Calculated properties

compound; system; functional; closest-contact distance between adsorbate As and surface Si atoms not bonded to each other [Å]; largest adsorption-induced change in As-H bond length [Å]
AsH₃ adsorbed on hydroxylated α-quartz SiO₂(0001) with 9.7 geminal OH groups per nm²; undissociated, 0.70 molecules/nm²; r²SCAN+rVV10; 3.88; -0.001